Calculated properties

r²SCAN run on ZrNiIr (space group P63/mmc) finished: n(Zr 4d) per atom summed over filled states = 3.1, barycentre of the filled part of the Zr 4d band referenced to the Fermi energy = -3.08 eV, n(Ni 3d) per atom summed over filled states = 8.9, barycentre of the filled part of the Ni 3d band referenced to the Fermi energy = -1.98 eV, n(Ir 5d) per atom summed over filled states = 8.0, barycentre of the filled part of the Ir 5d band referenced to the Fermi energy = -3.09 eV
r²SCAN+rVV10 run on orthorhombic indium gallium iodide In2GaI3 (space group Immm) finished: n(I 5p) per atom summed over filled states = 5.2, DOS-weighted average of E − E_VBM over occupied I 5p states = -3.00 eV
r²SCAN run on trigonal Zr8C3As2N3 (space group P-3m1) finished: n(Zr 4d) per atom summed over filled states = 2.7, barycentre of the filled part of the Zr 4d band referenced to the Fermi energy = -3.39 eV, n(C 2p) per atom summed over filled states = 3.3, barycentre of the filled part of the C 2p band referenced to the Fermi energy = -2.98 eV, n(As 4s) per atom summed over filled states = 1.5, barycentre of the filled part of the As 4s band referenced to the Fermi energy = -11.26 eV
r²SCAN run on Zr8C3N3S2 (space group P-3m1) finished: n(Zr 4d) per atom summed over filled states = 2.7, barycentre of the filled part of the Zr 4d band referenced to the Fermi energy = -3.78 eV, n(C 2p) per atom summed over filled states = 3.3, barycentre of the filled part of the C 2p band referenced to the Fermi energy = -3.41 eV, n(N 2p) per atom summed over filled states = 4.1, barycentre of the filled part of the N 2p band referenced to the Fermi energy = -5.32 eV
r²SCAN+U run on rhombohedral Mn2Fe3W(PO4)6 (space group R3) finished: n(Mn 3d) per atom summed over filled states = 5.1, DOS-weighted average of E − E_VBM over occupied Mn 3d states = -2.55 eV, n(Fe 3d) per atom summed over filled states = 5.6, DOS-weighted average of E − E_VBM over occupied Fe 3d states = -6.53 eV, n(W 5d) per atom summed over filled states = 3.3, DOS-weighted average of E − E_VBM over occupied W 5d states = -5.22 eV
r²SCAN run on cubic zirconium cobalt germanide Zr4Co7Ge6 (space group Im-3m) finished: n(Ge 4p) per atom summed over filled states = 3.0, barycentre of the filled part of the Ge 4p band referenced to the Fermi energy = -3.88 eV
r²SCAN run on double perovskite Ca3TeO6 finished: n(Te 5s) per atom summed over filled states = 0.6, DOS-weighted average of E − E_VBM over occupied Te 5s states = -8.57 eV, n(Te 5p) per atom summed over filled states = 1.2, DOS-weighted average of E − E_VBM over occupied Te 5p states = -4.68 eV, n(O 2p) per atom summed over filled states = 5.2, DOS-weighted average of E − E_VBM over occupied O 2p states = -1.74 eV
r²SCAN+rVV10 run on monoclinic C8H8CuN2O6 (space group P2_1/c) finished: n(N 2p) per atom summed over filled states = 3.6, DOS-weighted average of E − E_VBM over occupied N 2p states = -3.51 eV, n(H 1s) per atom summed over filled states = 0.5, DOS-weighted average of E − E_VBM over occupied H 1s states = -5.88 eV, n(Cu 3d) per atom summed over filled states = 9.2, DOS-weighted average of E − E_VBM over occupied Cu 3d states = -1.78 eV